{"formula": "non-crystalline Ga-Zn oxide of metal composition Ga:Zn = 5:1", "case": "12 Zn atoms, pristine structure from quench run 2", "xc": "r2SCAN", "remark": "not checked against measurements; a learned potential made the glass", "mean initial-state Zn 1s BE shift of the 8 atoms with 4 O nearest neighbors (vs. the overall Zn mean) [eV]": 0.08, "mean initial-state Zn 1s BE shift of the 4 atoms with 5 O nearest neighbors (vs. the overall Zn mean) [eV]": -0.17}
{"formula": "amorphous InGaZnO4", "case": "24 Zn atoms, defect-free, quenched sample 1", "xc": "r2SCAN", "remark": "not checked against measurements; a learned potential made the glass", "mean initial-state Zn 1s BE shift of the 17 atoms with 4 O nearest neighbors (vs. the overall Zn mean) [eV]": -0.01, "mean initial-state Zn 1s BE shift of the 6 atoms with 5 O nearest neighbors (vs. the overall Zn mean) [eV]": -0.10}
{"formula": "amorphous In-Zn oxide (In:Zn = 5:1)", "case": "12 Zn atoms, defect-free, quenched sample 2", "xc": "r2SCAN", "remark": "not checked against measurements; a learned potential made the glass", "mean initial-state Zn 1s BE shift of the 8 atoms with 4 O nearest neighbors (vs. the overall Zn mean) [eV]": -0.07, "mean initial-state Zn 1s BE shift of the 4 atoms with 5 O nearest neighbors (vs. the overall Zn mean) [eV]": 0.15}
{"formula": "non-crystalline In-Zn oxide of metal composition In:Zn = 1:1", "case": "36 Zn atoms, pristine structure from quench run 2", "xc": "r2SCAN", "remark": "not checked against measurements; a learned potential made the glass", "mean initial-state Zn 1s BE shift of the 30 atoms with 4 O nearest neighbors (vs. the overall Zn mean) [eV]": 0.03, "mean initial-state Zn 1s BE shift of the 6 atoms with 5 O nearest neighbors (vs. the overall Zn mean) [eV]": -0.14}